First-principles data

| Compound | Space group | Method | Result |
|---|---|---|---|
| KLa5V2O13 | C2/m | r2SCAN | elastic constant (C11) 165 GPa; elastic constant (C12) 69.7 GPa; elastic constant (C13) 60.7 GPa; elastic constant (C22) 185 GPa; elastic constant (C23) 67.8 GPa; elastic constant (C33) 152 GPa |
| Sc4Pt3 | R-3 | r2SCAN | absorption of a small sphere in water (400 to 700 nm) 21 μm²/μm³; absorption of a small sphere in water (700 to 1350 nm) 5.0 μm²/μm³ |
| cubic perovskite lead titanate | - | HSE06 | calculated band gap 2.73 eV |
| K3UPu2S6 | C2/m | r2SCAN+rVV10 | sizes of spin moments (with spin-orbit coupling, U) 2.28 μB; sizes of spin moments (with spin-orbit coupling, Pu) 4.65 μB; net spin moment (with spin-orbit coupling) 12.58 μB per formula unit |
| Sr2NiRuO6 | Fm-3m | r2SCAN+U | formation energy -2.08 eV/atom |
| Ba2IrCu | R3m | r2SCAN+rVV10 | shear modulus 7.6 GPa; Young's modulus 20.6 GPa; Poisson ratio 0.36; density 6.41 g/cm³; hydrostatic bulk modulus 20.7 GPa; universal anisotropy index 18 |
| KTl2GaCl6 | P-3m1 | HSE06 | calculated band gap 4.51 eV |
| K2BiHCl6 | P1 | HSE06 | calculated band gap 4.85 eV |
| Rb2Cu(H2P2O7)2·2H2O | P-1 | HSE06 | calculated least direct gap 4.59 eV |
| BaAgP | Cmcm | HSE06 | calculated band gap 0.65 eV |
| foordite (tin niobate) | - | r2SCAN | mean Bader basin volume (Sn) 20.4 Å³; mean Bader basin volume (Nb) 9.2 Å³; mean Bader basin volume (O) 13.1 Å³ |
| AgCu2Se2 | C2/c | HSE06 | calculated band gap 0.00 eV |
| Pb2CrF7 | P21/c | r2SCAN+U | electron density of states mass 3.7 m_e; effective density of conduction states at 300 K 1.8e+20 per cm³; distance to the next conduction band of its spin 0.00 eV; distance to the conduction bottom of the other spin 0.71 eV; hole mass 6.4 m_e; hole density of states mass 3.1 m_e |
| Sr3TaP3O | Pnma | r2SCAN+rVV10 | electrons per atom (filled shells, Ta 5d) 3.5; band centre from the valence band top (filled shells, Ta 5d) -2.76 eV; electrons per atom (filled shells, P 3p) 4.5; band centre from the valence band top (filled shells, P 3p) -1.38 eV; electrons per atom (filled shells, O 2p) 5.0; band centre from the valence band top (filled shells, O 2p) -4.62 eV |
| NbAg2Au8 | C2/m | r2SCAN | absorption of a small sphere in water (400 to 700 nm) 12 μm²/μm³; absorption of a small sphere in water (700 to 1350 nm) 3.1 μm²/μm³ |
| Zr3Ru2Zn | P4/mmm | r2SCAN | formation energy -0.57 eV/atom |
| IrNb3(PO4)6 | R3 | r2SCAN | cohesive energy with spin-orbit coupling 5.78 eV/atom |
| LiSr3BiO6 | C2/c | r2SCAN | energy above hull 0.0 meV/atom; cohesive energy 4.74 eV/atom; density 5.85 g/cm³; formation energy with spin-orbit coupling -2.312 eV/atom |
| EuHf(BO3)2 | R-3 | r2SCAN | energy above hull 0.0 meV/atom; cohesive energy 6.96 eV/atom; density 6.15 g/cm³; formation energy with spin-orbit coupling -3.161 eV/atom |
| Y5Se7 | C2/m | r2SCAN+rVV10 | plasma frequency 2.04 eV; rms Fermi velocity 5.65 ×10⁵ m/s; resistivity times mean free path 68.7 ×10⁻¹⁶ Ω m²; lowest plasma frequency 0.92 eV; highest plasma frequency 3.09 eV; resistivity times mean free path along best axis 30.7 ×10⁻¹⁶ Ω m² |
| CsGe2Cl5 | I4/mcm | r2SCAN+rVV10 | volume 28.7 Å³/atom |
| Rb3Y3ZrTe8 | R-3m | r2SCAN+rVV10 | electrons per atom (filled shells, Te 5p) 4.8; band centre from the valence band top (filled shells, Te 5p) -1.90 eV |
| CaYP7O20 | C2/c | r2SCAN | elastic constant (C44) 41.0 GPa; elastic constant (C55) 25.1 GPa; elastic constant (C66) 35.8 GPa; elastic constant (C15) -13.8 GPa; elastic constant (C25) 1.0 GPa; elastic constant (C35) 5.4 GPa |
| Ba2CaP2 | P21/c | r2SCAN+rVV10 shifted to the HSE06 gap | refractive index at 589 nm (at 23° from c) 2.99; refractive index at 589 nm (along b) 3.09; refractive index at 589 nm (at 16° from a) 3.11 |
| SmSI | R-3m | r2SCAN+rVV10 | mean Bader charge (Sm) 1.94 e; mean Bader charge (S) -1.27 e; mean Bader charge (I) -0.67 e |
| Mg3RhIn4 | I4/mmm | r2SCAN | mean Bader charge (Mg) 1.49 e; mean Bader charge (Rh) -1.12 e; mean Bader charge (In) -0.84 e |
| MoSbO5 | P21/c | r2SCAN+U | net magnetic moment 0.00 μB/atom |
| MnSnI4 | C2/m | r2SCAN+U+rVV10 shifted to the HSE06 gap | refractive index at long wavelengths 2.43; electronic permittivity 5.91; refractive index at 589 nm 2.64; birefringence at long wavelengths 0.154; birefringence at 589 nm 0.217; onset of direct absorption at 1 per μm 2.87 eV |
| La6Pt13Ga4 | Im-3m | r2SCAN | bulk modulus 139 GPa |
| Ca2NiGe3 | Fmmm | r2SCAN | resistivity times mean free path along worst axis 39.5 ×10⁻¹⁶ Ω m² |
| K2LiCeCl6 | P21/c | r2SCAN+U | site moments (Ce) 0.99 μB |
| YScAu2Si2 | P3m1 | r2SCAN | states at the Fermi level per eV per atom of its element (Y 4d) 0.32; states at the Fermi level per eV per atom of its element (Sc 3d) 0.56; states at the Fermi level per eV per atom of its element (Au 5d) 0.042; states at the Fermi level per eV per atom of its element (Si 3p) 0.071 |